Computed values

compound & case & functional & remark & ground-state Bader charge of Ru [e] & Bader charge of Ru with the core hole (hole charge included) [e] & screening electrons gained by the adsorbate with the core hole (Bader count, which overstates charge transfer) \\
\hline
bare (111)-oriented platinum surface & Ru atom (in C9H9O3Ru; bonded to 7 C, and to Pt of the surface) of the adsorbed product of the step Ru(dmbd)(CO)3 → C9H9O3Ru* + H* (Ru(dmbd)(CO)3 dissociates at a C-H bond of one of the diene's methyls; dmbd = 2,3-dimethylbutadiene), adsorption density 0.94 nm⁻² & r2SCAN on r2SCAN+rVV10 geometries & the program warned about the relaxation's electronic state; the product may have lower forms & 0.70 & 0.34 & 0.95 \\